DFT results

crystal & space group & functional & result \\
\hline
YScSi$_{4}$CN$_{6}$ & P6$_{3}$mc, hexagonal & r2SCAN meta-GGA & field gradient Vzz (Y) -0.187 ×10²¹ V/m²; field gradient's asymmetry (Y) 0.00; field gradient Vzz (Sc) -1.04 ×10²¹ V/m²; field gradient's asymmetry (Sc) 0.00; quadrupole coupling size (Sc) 5.52 MHz; highest NQR line (Sc) 1.18 MHz \\
TaFe$_{6}$P$_{4}$ & P$\bar{6}$m2, hexagonal & r2SCAN meta-GGA & field gradient Vzz (Ta) -3.41 ×10²¹ V/m²; field gradient's asymmetry (Ta) 0.00; quadrupole coupling size (Ta) 262 MHz; highest NQR line (Ta) 56.1 MHz \\
SrGe(BO$_{3}$)$_{2}$ & R$\bar{3}$, rhombohedral & r2SCAN meta-GGA & field gradient Vzz (O) 8.69 ×10²¹ V/m²; field gradient's asymmetry (O) 0.86; quadrupole coupling size (O) 5.38 MHz; highest NQR line (O) 1.46 MHz \\
KBrO4 & Pnma & r2SCAN meta-GGA & field gradient Vzz (K) -0.94 ×10²¹ V/m²; field gradient's asymmetry (K) 0.37; quadrupole coupling size (K) 1.37 MHz; highest NQR line (K) 0.700 MHz; field gradient Vzz (Br) 0.95 ×10²¹ V/m²; field gradient's asymmetry (Br) 0.32 \\